DFT results

formula & symmetry & system & theory & remark & result \\
\hline
Hf2Zr2NbS10 & P3m1 & point defect I_{S} (site 4 of 10), 1/30 substitution & LDA & - & density of states within about 0.4 eV of the Fermi level 0.293 states/eV per atom \\
Ge5C & P-3m1 & neutral point defect C_{i}, 36 atoms/cell & LDA & doubtful & net spin moment of the cell 0.000 μB \\
LaRh2Si2N & I4/mmm & - & GGA-PBEsol & - & energy of formation -1.20 eV/atom \\
InRhF6 & R-3 & point defect Mn_{Rh}, 1/4 substitution & AM05 & - & substitution energy -3.24 eV \\
HfNbAu & P4/nmm & - & GGA-PBEsol & - & elastic constant C33 256.6 GPa; elastic constant C44 59.16 GPa; Poisson's ratio (Hill average) 0.337; longitudinal speed of sound in a polycrystal 4.186 km/s; transverse speed of sound in a polycrystal 2.074 km/s; elastic Debye temperature 263.0 K \\
Sr3SiO(100) slab & Pnma & 7.1 Å thick film & GGA-PBEsol & - & electron affinity 1.81 eV \\
Ti4InGeN2 & P-6m2 & point defect C_{N}, 1/8 substitution & SevenNet-0 (machine-learned potential) & - & substitution energy 1.44 eV \\
Hf5Si4 & P-31m & neutral point defect Va_{Hf} (8-fold site), 54 atoms/cell & HSE & - & density of states within about 0.4 eV of the Fermi level 0.357 states/eV per atom \\
Ge4Si9C & Cm & - & mBEEF & - & density of states within about 0.4 eV of the Fermi level 0.052 states/eV per atom \\
ZrMn6GaGe5 & P-6m2 & - & r²SCAN & - & density of states within about 0.4 eV of the Fermi level 0.440 states/eV per atom; spin polarisation near the Fermi level -15.43 %; largest spin moment on one atom 2.495 μB \\
La2Ir2Pt2P3(100) slab & I-4m2 & 4.1 Å thick film & r²SCAN & - & work function 4.11 eV \\
In6AlAs6Sb & R3m & neutral point defect As_{In} (site 3 of 6), 42 atoms/cell & HSE & - & calculated widest gap near the Fermi level 0.307 eV; calculated gap between filled and empty levels 0.307 eV; net spin moment of the cell 0.000 μB; largest spin moment on one atom 0.000 μB \\
HfZr2Ga2 & P4/mbm & - & SevenNet-l3i5 (machine-learned potential) & - & energy of formation -0.53 eV/atom \\
ordered Y3Au2Al0.5Ga0.5 & I4/mmm & - & HSE12+SOC & - & calculated band gap 0.00 eV \\
Ag5Al2 & R-3m & (10-11) surface, 10.0 Å film & r²SCAN & - & mean distance to the nearest neighbour 2.736 Å; shortest distance between two atoms 2.660 Å \\
BaRh6Si4 & P-6m2 & point defect Ge_{Si} (9-fold site), 1/12 substitution & BEEF-vdW & doubtful: it includes the strain energy of another functional's geometry & substitution energy 0.92 eV \\